bare θ-TaN(0001), ending in Ta, surface Ta atom (bonded to 3 N, and to Si and Cl of the adsorbate; level with the adsorbate-free surface's top heavy atom) beside reacted SiMe3Cl (split into C2H6Si (on Ta), CH3 (on Ta) and Cl (on Ta)), areal coverage of 1.12 per square nanometer
functional: r2SCAN ΔSCF on r2SCAN+rVV10 geometries
remark: its lab check passed, but had no case like this; the surface is metastable, as it has a lower form; its calibration, in a metal, may not carry over; other products may be lower
core-level Ta 4f7/2 binding energy (from the Fermi level, calibrated to one measured line): 22.67 eV

TiN(111) slab capped by a complete layer of NH in place of the next N plane, Ta atom (in C8H24N4Ta; bonded to 4 N, and to N of the surface) of the adsorbed product of the step N-H* + Ta(NMe2)5 → N-Ta(NMe2)4* + HNMe2, areal coverage of 1.08 per square nanometer
functional: RPBE ΔSCF on r2SCAN+rVV10 geometries
remark: its lab check passed, but had no case like this; an idealized termination; its calibration, in a metal, may not carry over; the product may have lower forms; less sure for a transition metal in a compound
core-level Ta 4f7/2 binding energy (from the Fermi level, calibrated to one measured line): 24.60 eV